HSE06 on r²SCAN geometries run on InGaZnO4 in a low-density amorphous state at 5.53 g/cm³, Zn atom (bonded to 4 O; 3.75 Å from the defect) at interstitial H (charge -1; as a hydroxyl; nearest metals Ga at 2.6 Å, Ga at 2.7 Å, Zn at 2.8 Å, In at 2.9 Å and In at 3.0 Å) (remark: such values missed their lab check; a learned potential made the glass; metals trap two of the electrons, and in HSE06 such forms are almost never as stable as charge +1; includes a lasting rearrangement of the glass) finished: quadrupole coupling C_Q of ⁶⁷Zn = 45.5 MHz
r²SCAN run on amorphous In-Ga-Zn-O (In:Ga:Zn = 5:1:6), Zn atom (bonded to 4 O; 3.59 Å from the defect) at an O vacancy holding one H (charge +1; as H on metal; the missing O was bonded to 1 In, 1 Ga and 1 Zn; nearest metals Ga at 1.8 Å, In at 2.0 Å, Zn at 2.8 Å, In at 3.4 Å and Zn at 3.7 Å) (remark: such values missed their lab check; a learned potential made the glass; the sign means little, as η is near 1) finished: quadrupole coupling C_Q of ⁶⁷Zn = 18.2 MHz, field-gradient asymmetry η = 0.90